PBE gives trigonal TaWSe₂Te₂ (P3m1, No. 156) (under biaxial strain of +1.5% in the (0001) plane) a calculated band gap of 0.00 eV.